Compound, Symmetry, Case, Functional, Remark, Result
HfVO4, Cmmm, "neutral Hf-on-V antisite, 24-atom cell", DFT (PBEsol), -, density of states within about 0.4 eV of the Fermi level 0.355 states/eV per atom; spin polarisation near the Fermi level 98.19 %; net spin moment of the cell 3 μB; largest spin moment on one atom 1.243 μB
CsRbPtCl₆, F4̄3m, -, DFT (PBE), -, hole mass (harmonic mean over directions) 3.388 m_e; highest zone-centre vibration of the computed cell 319.0 cm⁻¹; energy of mixing from Cs2PtCl6 and Rb2PtCl6 in the Fm-3m structure 2.431 meV/atom
orthorhombic TiNiSi(001) surface, -, 10.5 Å thick, DFT (PBE), -, work function 3.90 eV
HfTaCN, P1, "Bi dopant on a Hf site (site 2 of 3), site fraction 1/6", DFT (PBE), -, density of states within about 0.4 eV of the Fermi level 0.281 states/eV per atom
alpha-cadmium(II) sulfate(100) surface, -, 6.5 Å thick, DFT-LDA, doubtful: it includes the strain energy of another functional's geometry, surface energy 0.55 J/m2
In4Al2B2Sb7As, Amm2, -, MACE-MPA-0 (machine-learned potential), -, volume 28.9 Å³/atom
alpha′-Ag₃In, -, -, DFT (PBEsol), -, density of states within about 0.4 eV of the Fermi level 0.313 states/eV per atom
1T-SnSe2, P-3m1, "Bi substituting for Sn, 1 in 9", PBE+D3(BJ), -, lattice constant a 3.860 Å; lattice constant c 5.997 Å; mean distance from the doped site to its 6 nearest neighbours 2.851 Å; change in volume per atom 1.027 %
Na₄Ni₂AlGaF₁₄, C2/m, -, optB88-vdW, not the ground state; doubtful: it includes the strain energy of another functional's geometry, energy of mixing from Na2NiAlF7 and Na2NiGaF7 in the Imma structure 0.113 meV/atom
InGaSeTe, R3m, -, r2SCAN+D3(BJ), -, lattice constant a 4.035 Å; lattice constant c 25.33 Å
ruthenium oxide, P4₂/mnm, "neutral C interstitial, cell size N_atoms = 24", DFT-LDA, -, density of states within about 0.4 eV of the Fermi level 0.560 states/eV per atom
NbWS₄, Pmma, "two-dimensional crystal, 1-layer", r2SCAN+D3(BJ), -, cleavage energy 0.47 J/m2